DFT results

Rb2SCl4 (I4/mmm); r2SCAN+rVV10; E<sub>f</sub>: -1.4 eV per atom
Mn3TiN3 (P4/mmm); r²SCAN; E<sub>f</sub>: -1.0 eV per atom
C<sub>5</sub>Co<sub>5</sub>GeLa<sub>6</sub> (Pmmm, no. 47); r²SCAN; E<sub>f</sub>: -0.3 eV per atom
Al<sub>2</sub>CuGaO<sub>5</sub> (P3m1, no. 156); r²SCAN; E<sub>f</sub>: -2.5 eV per atom